Calculated properties

Calculations on the reaction O-H* + Ru(EtCp)2 → O-Ru(EtCp)* + EtCpH (Ru(EtCp)2 = bis(ethylcyclopentadienyl)ruthenium) at a full inhibitor layer of (3-aminopropyl)triethoxysilane (bound by APTES + H* → SiC7H18NO2* + C2H6O; 1.4 per nm²) on a-SiO$_{2}$ (4.1 OH/nm²) (1.45 nm² cell, gas at 10 Pa) with transition-state theory on rev-vdW-DF2//r2SCAN+rVV10 (remark: not checked against measurements; an unconfirmed saddle; one patch of a glass that a learned potential made; the slab has a lower form; with estimated vibrations) yield a Arrhenius activation energy of the reaction from the adsorbed state (250 °C) of 2.66 eV, a log10 of the rate constant of the reaction from the adsorbed state in s⁻¹ (250 °C) of -14.6, a log10 of the reverse rate constant in s⁻¹ (250 °C) of 7.1 and a log10 of the reaction probability per collision (250 °C) of -26.3.